{"formula": "SrAu2As2(100) surface", "sg": "No. 129", "case": "4.5 Å film", "xc": "DFT (PBEsol)", "mean distance to the nearest neighbour [Å]": 2.650, "distance between the film's outermost nuclei [Å]": 3.001, "shortest distance between two atoms [Å]": 2.533}
{"formula": "zinc blende gallium bismuthide(110) surface", "case": "6.7 Å film", "xc": "DFT (PBEsol)", "mean distance to the nearest neighbour [Å]": 2.736, "distance between the film's outermost nuclei [Å]": 5.006, "shortest distance between two atoms [Å]": 2.732}
{"formula": "WAlAs(110) surface", "sg": "No. 107", "case": "11.6 Å film", "xc": "DFT (PBEsol)", "mean distance to the nearest neighbour [Å]": 2.598, "distance between the film's outermost nuclei [Å]": 9.527, "shortest distance between two atoms [Å]": 2.513}
{"formula": "TaMo", "case": "(100) slab, about 10 Å thick, with Nb for the outermost Ta", "xc": "DFT (PBE)", "mean distance to the nearest neighbour [Å]": 2.697, "height between the outermost atoms [Å]": 7.962, "distance from a replaced site to the nearest atom of the rest of the film [Å]": 2.696}
{"formula": "ordered Zr0.2Ti0.8N(001) surface", "sg": "No. 87", "case": "6.5 Å film", "xc": "DFT (PBE)", "mean distance to the nearest neighbour [Å]": 2.068, "distance between the film's outermost nuclei [Å]": 4.548, "shortest distance between two atoms [Å]": 2.008}
{"formula": "Ge4SSeTe2", "sg": "P21/m", "case": "sheet, 1 layer", "xc": "rev-vdW-DF2", "mean distance to the nearest neighbour [Å]": 2.611, "height between the outermost atoms [Å]": 8.608, "lattice constant a [Å]": 4.048, "lattice constant b [Å]": 8.566}
{"formula": "MnP-type palladium monogermanide(100) surface", "sg": "No. 62", "case": "11.4 Å film", "xc": "DFT (PBEsol)", "mean distance to the nearest neighbour [Å]": 2.487, "distance between the film's outermost nuclei [Å]": 10.52, "shortest distance between two atoms [Å]": 2.449}
{"formula": "Sb2Se2Te", "sg": "No. 160", "case": "two-dimensional crystal, 2 layers", "xc": "rev-vdW-DF2", "mean distance to the nearest neighbour [Å]": 2.928, "height between the outermost atoms [Å]": 16.76, "mean spacing of the layers [Å]": 9.762}
{"formula": "AlSb (aluminum antimonide)", "case": "(100) slab, about 14 Å thick, with Bi for the outermost Sb", "xc": "DFT (PBE)", "mean distance to the nearest neighbour [Å]": 2.864, "height between the outermost atoms [Å]": 11.96, "distance from a replaced site to the nearest atom of the rest of the film [Å]": 2.887}
{"formula": "FeGa3 (iron trigallide)", "sg": "No. 136", "case": "(100) slab, 12.4 Å film", "xc": "DFT (PBEsol)", "remark": "doubtful", "mean distance to the nearest neighbour [Å]": 2.363, "distance between the film's outermost nuclei [Å]": 10.82, "shortest distance between two atoms [Å]": 2.243}
{"formula": "YBiSSe2", "sg": "No. 160", "case": "two-dimensional crystal, 1 layer", "xc": "PBE+D3(BJ)", "mean distance to the nearest neighbour [Å]": 2.786, "height between the outermost atoms [Å]": 6.610, "lattice constant a [Å]": 4.076}
{"formula": "FeB-type YNi", "sg": "Pnma", "case": "(001) surface, 11.0 Å film", "xc": "DFT (PBE)", "mean distance to the nearest neighbour [Å]": 2.630, "distance between the film's outermost nuclei [Å]": 9.649, "shortest distance between two atoms [Å]": 2.463}
{"formula": "BaCr2As2(101) surface", "sg": "No. 139", "case": "11.5 Å film", "xc": "DFT (PBEsol)", "remark": "not the ground state", "mean distance to the nearest neighbour [Å]": 2.586, "distance between the film's outermost nuclei [Å]": 10.35, "shortest distance between two atoms [Å]": 2.391}
{"formula": "ordered Cd0.5Hg0.5Se0.5Te0.5(11-20) surface", "sg": "No. 156", "case": "6.6 Å film", "xc": "DFT-LDA", "mean distance to the nearest neighbour [Å]": 2.620, "distance between the film's outermost nuclei [Å]": 4.923, "shortest distance between two atoms [Å]": 2.551}
{"formula": "GeC", "sg": "P-6m2", "case": "sheet, 3 layers", "xc": "rev-vdW-DF2", "mean distance to the nearest neighbour [Å]": 1.866, "mean spacing of the layers [Å]": 3.522}
{"formula": "W2MoCrN4(010) surface", "sg": "No. 8", "case": "5.7 Å film", "xc": "DFT (PBEsol)", "mean distance to the nearest neighbour [Å]": 2.015, "distance between the film's outermost nuclei [Å]": 4.117, "shortest distance between two atoms [Å]": 1.934}
{"formula": "ScNbSi2(010) surface", "sg": "No. 26", "case": "15.6 Å film", "xc": "DFT (PBE)", "mean distance to the nearest neighbour [Å]": 2.535, "distance between the film's outermost nuclei [Å]": 14.59, "shortest distance between two atoms [Å]": 2.388}
{"formula": "AuSn2(100) surface", "sg": "No. 61", "case": "10.6 Å film", "xc": "DFT (PBE)", "mean distance to the nearest neighbour [Å]": 2.823, "distance between the film's outermost nuclei [Å]": 9.040, "shortest distance between two atoms [Å]": 2.792}
{"formula": "CuBi", "sg": "P63/mmc", "case": "(10-10) surface, 7.5 Å film", "xc": "DFT (PBEsol)", "mean distance to the nearest neighbour [Å]": 2.609, "distance between the film's outermost nuclei [Å]": 5.987, "shortest distance between two atoms [Å]": 2.483}
{"formula": "MnZnS2(11-20) surface", "sg": "No. 156", "case": "3.8 Å film", "xc": "r2SCAN meta-GGA", "remark": "not the ground state", "mean distance to the nearest neighbour [Å]": 2.278, "distance between the film's outermost nuclei [Å]": 2.313, "shortest distance between two atoms [Å]": 2.255}
{"formula": "NaLiAsPN4", "sg": "I-4", "case": "(100) surface, 12.4 Å film", "xc": "DFT (PBEsol)", "mean distance to the nearest neighbour [Å]": 1.794, "distance between the film's outermost nuclei [Å]": 13.19, "shortest distance between two atoms [Å]": 1.552}
{"formula": "Zr4CAs4(100) surface", "sg": "No. 139", "case": "7.0 Å film", "xc": "DFT (PBEsol)", "mean distance to the nearest neighbour [Å]": 2.454, "distance between the film's outermost nuclei [Å]": 5.239, "shortest distance between two atoms [Å]": 2.084}
{"formula": "BiSb3SeTe5", "sg": "No. 8", "case": "two-dimensional crystal, 3 layers", "xc": "PBE+D3(BJ)", "mean distance to the nearest neighbour [Å]": 2.971, "height between the outermost atoms [Å]": 27.34, "mean spacing of the layers [Å]": 9.936}
{"formula": "B1 vanadium monocarbide(001) surface", "case": "16.5 Å film", "xc": "r2SCAN meta-GGA", "mean distance to the nearest neighbour [Å]": 2.028, "distance between the film's outermost nuclei [Å]": 14.61, "shortest distance between two atoms [Å]": 1.924}